Formula & Space group & System & Method & Result \\
\hline
LaTiO3 & C2/m & - & MACE-MPA-0 (machine-learned potential) & formation enthalpy -3.3 eV atom⁻¹ \\
gallium niobate (GaNbO$_4$) & #109 & (110) facet, slab thickness = 4.6 Å & HSEsol & calculated E$_g$ 5.0 eV \\